PBEsol+D3(BJ) gives the TlKO(010) surface in C2/m, no. 12 (film thickness 3.6 Å) an E_vac − E_CBM of 2.04 eV.

DFT-PBEsol gives the (010) surface of UCdO4 in Cmmm (3.5 Å film) an E_vac − E_CBM of 4.57 eV.

r2SCAN+SOC predicts that the scheelite lithium yttrium tetrafluoride(001) surface (film thickness 8.0 Å) has an E_vac − E_CBM of 1.37 eV.

optB88-vdW gives the ST12 germanium(100) surface (H-capped slab of thickness 14.8 Å) an E_vac − E_CBM of 4.06 eV.

DFT-r2SCAN predicts that the (001) surface of ZnO (zinc monoxide) in Pnma, no. 62 (film thickness 7.8 Å) has an E_vac − E_CBM of 3.67 eV. In the lab, ZnO (P63mc) shows an electron affinity of 4.2 eV (approximate value).

DFT-HSE06 gives the Ba4P2O(110) surface in Cmce, no. 64 (film thickness 9.7 Å) an E_vac − E_CBM of 1.33 eV.

HSE12s predicts that the ordered K2Mg0.5Cd0.5Sn(11-20) surface in P-6m2, no. 187 (film thickness 13.0 Å) has an E_vac − E_CBM of 2.92 eV.

DFT-r2SCAN gives the Zr2N2O(100) surface in I4/mmm, no. 139 (film thickness 10.0 Å) an E_vac − E_CBM of 2.39 eV.

SOGGA predicts that the AgMgRbTe2(100) surface in I-4m2, no. 119 (film thickness 9.0 Å) has an E_vac − E_CBM of 2.74 eV.

r2SCAN+D3(BJ) predicts that the PtRbO6I(11-20) surface in P312, no. 149 (film thickness 10.4 Å) has an E_vac − E_CBM of 5.22 eV.

DFT-HSE06 predicts that the (010) surface of Mg3S2Se in Immm (7.9 Å film) has an E_vac − E_CBM of 2.64 eV.

DFT-PBEsol predicts that the ordered CdS0.2Se0.8(100) surface in I-4m2, no. 119 (film thickness 8.5 Å) has an E_vac − E_CBM of 4.35 eV.

DFT-HSE06 gives the GeSi6C(11-20) surface in R3m, no. 160 (film thickness 7.4 Å) (remark: doubtful) an E_vac − E_CBM of 4.96 eV.

optB88-vdW predicts that a sheet of At2Br has an E_vac − E_CBM of 5.32 eV.

DFT-r2SCAN gives the AgScSe2(10-10) surface in P-3m1, no. 164 (film thickness 6.7 Å) an E_vac − E_CBM of 4.09 eV.

r2SCAN+SOC predicts that the (010) surface of CuNiSbS3 in P212121 (3.7 Å film) has an E_vac − E_CBM of 5.12 eV.

HSE12 gives the ordered AlAs0.5Sb0.5(11-20) surface in P3m1, no. 156 (film thickness 10.4 Å) an E_vac − E_CBM of 3.64 eV.

HSE12s predicts that the AuRbTe(11-20) surface in P6_3/mmc, no. 194 (film thickness 7.0 Å) has an E_vac − E_CBM of 2.57 eV.

DFT-r2SCAN predicts that a (010) film of Sn2Pb3Se5 (≈9-Å-thick layer, film plane {100} in the underlying cubic frame, outermost Sn exchanged for Mg) has an E_vac − E_CBM of 3.76 eV.

DFT-r2SCAN gives the (001) surface of Sc2GeTe4 in P-1 (19.2 Å film) an E_vac − E_CBM of 4.68 eV.

DFT-HSE06 gives the PdLa2O2(101) surface in I4/mmm, no. 139 (film thickness 11.3 Å) an E_vac − E_CBM of 1.97 eV.

DFT-PBEsol gives the Zn2HgS3(11-20) surface in R3m, no. 160 (film thickness 3.9 Å) an E_vac − E_CBM of 3.75 eV.

DFT (LDA) predicts that a sheet of AlTe in C2/m (1 layer) has an E_vac − E_CBM of 3.41 eV.

DFT-HSE06 gives the (110) surface of MgHgS2 in Pmc21 (10.6 Å film) an E_vac − E_CBM of 4.04 eV.

DFT-HSE06 predicts that the (001) surface of LiO2 (lithium superoxide) in Pbca, no. 61 (film thickness 11.0 Å) has an E_vac − E_CBM of 3.85 eV.

optB88-vdW predicts that a sheet of TlCaSCl in R3m, no. 160 (1-layer) (remark: doubtful) has an E_vac − E_CBM of 4.44 eV.

rVV10 predicts that the Sn2MgAs2(11-20) surface in R-3m, no. 166 (film thickness 6.1 Å) has an E_vac − E_CBM of 4.12 eV.

DFT-PBEsol gives the (100) surface of BaAl2Te4 in P4/nbm (8.4 Å film) an E_vac − E_CBM of 3.43 eV.

DFT (LDA) predicts that the Mg2K2Si2O7(10-10) surface in P-31m, no. 162 (film thickness 13.2 Å) has an E_vac − E_CBM of 0.32 eV.

rev-vdW-DF2 predicts that the ordered Cd0.2Zn0.8Se0.2Te0.8(100) surface in Imm2, no. 44 (film thickness 4.3 Å) has an E_vac − E_CBM of 3.15 eV.

TPSS gives the (100) surface of MgH2OCl2 in Pnma (13.2 Å film) an E_vac − E_CBM of 2.08 eV.

TM predicts that the (010) surface of Cd5SSeTe3 in Cm (6.7 Å film) has an E_vac − E_CBM of 3.81 eV.